Computed values

DFT-r2SCAN predicts that GaZr$_4$P$_2$Te$_4$ (space group #51) has a formation energy from the elements of -1.1 eV atom⁻¹.

DFT-r2SCAN predicts that Ba12Pd23B (space group P3m1) has a magnetic moment of 0.0 μ_B/atom.

r2SCAN+rVV10 predicts that the (010) facet of ZnSbO$_3$F (space group #2) has an E$_{vac}$ − E$_{CBM}$ (semilocal DFT) of 5.92 eV and a depth of the valence band maximum below the vacuum level in semilocal DFT of 7.89 eV.

DFT-r2SCAN predicts that Fe$_2$Co$_3$Pd$_5$ (space group #123) has a calculated density of 10.33 g/cm3, an energy relative to competing phases of 44 meV atom⁻¹, a cohesive energy of the solid of 4.48 eV atom⁻¹ and a DOS(E$_F$) of 0.85 per eV per atom.

r2SCAN+rVV10 predicts that the (111) facet of bismuth sesquioxide (space group #227) has a specific surface energy of 0.3 J/m2.

r2SCAN+rVV10 gives InNb3O6 (space group P-62m) a formation energy from the elements of -2.3 eV atom⁻¹.

DFT-PBEsol predicts that the (100) facet of calcium scandium oxide (space group #227) has a valence band maximum below the vacuum level of 5.2 eV.

DFT-r2SCAN predicts that ZrNbCu$_2$GeSi (space group #107) has a bulk modulus K of 165 GPa.

DFT-r2SCAN gives 312 MAX phase Zr$_3$SnC$_2$ a calculated density of 7.02 g/cm3, an energy relative to competing phases of -15 meV atom⁻¹, a cohesive energy of the solid of 6.88 eV atom⁻¹ and a DOS(E$_F$) of 0.28 per eV per atom.

r2SCAN+rVV10 predicts that Nb18Sb11Te31 (space group P3m1) (remark: the magnetic order is undecided) has a magnetic moment of 0.2 μ_B/atom.

DFT-r2SCAN predicts that ScCo$_7$Ga$_{16}$ (space group #12) has a formation energy from the elements of -0.2 eV atom⁻¹.

DFT-r2SCAN predicts that BaY$_2$Sc$_{29}$S$_{32}$ (space group #123) has a bulk modulus K of 101 GPa.